DFT (PBEsol) run on C49 TiSi2 (Cmcm), +4.5% uniaxial strain along [001], other dimensions held finished: calculated band gap = 0.00 eV [measured: unstrained TiSi2 (C49, Cmcm): band gap 0 eV (metallic, no gap)]
DFT (PBEsol) run on ordered GeSe0.25Te0.75 (Cmmm) finished: arithmetic mean of the Voigt and Reuss shear moduli = 45.38 GPa, Hill-averaged Young's modulus = 108.0 GPa, polycrystalline Poisson's ratio ν (Hill average) = 0.190, polycrystalline longitudinal sound velocity = 4.326 km s⁻¹, v_t (polycrystal) = 2.676 km s⁻¹, Debye temperature Θ_D from the average sound velocity = 301.9 K
PET-MAD-S 1.6 (machine-learned potential) run on Al4GaAs4Sb (I-4m2) finished: elastic constant C44 = 48.73 GPa, polycrystalline Poisson's ratio ν (Hill average) = 0.256, empirically predicted hardness H_V = 5.577 GPa, polycrystalline longitudinal sound velocity = 5.226 km s⁻¹, v_t (polycrystal) = 2.995 km s⁻¹, Debye temperature Θ_D from the average sound velocity = 342.6 K
r2SCAN+D3(BJ) run on LaIBr2 (Cmc2_1), +2% uniaxial strain along [100] finished: calculated lowest direct bandgap = 3.091 eV